First-principles data

## InGaSbAs in R3m, #160
DFT (r2SCAN) results
density of states at the Fermi level: 0.063 states/eV per atom